According to ωB97X-D3(BJ), the product complex of the gas-phase ligand exchange Mo(CH2CHCH2)4 + Si2H6 → MoH(CH2CHCH2)3 + CH2CHCH2SiH2SiH3 (singlet) has a Mo-C distance (bond that the reaction breaks) of 3.88 Å, a Mo-C Mayer bond order (bond that the reaction breaks) of 0.03, a Si-H distance (bond that the reaction breaks) of 1.72 Å, a Si-H Mayer bond order (bond that the reaction breaks) of 0.38, a Mo-H distance (bond that the reaction forms) of 1.71 Å and a Mo-H Mayer bond order (bond that the reaction forms) of 0.52.
According to ωB97X-D3(BJ), the gas-phase reaction MoH2Cp2 + Si(NH2)(OSiH3)3 → MoH2(NH2)Cp + Si(OSiH3)3(cyclo[CHCHCHCHCH]) (second reactant: a molecular model of an amino group on oxide; surface modeled: silicon oxynitride) has a Mo-C distance (reacting bond in the first reactant) of 2.22 Å, a Mo-C Mayer bond order (reacting bond in the first reactant) of 2.41, a Hirshfeld charge on the Mo in the first reactant of 0.35 e, a Si-N distance (reacting bond in the second reactant) of 1.70 Å, a Si-N Mayer bond order (reacting bond in the second reactant) of 1.31 and a Hirshfeld charge on the Si at the reaction site in the second reactant of 0.58 e.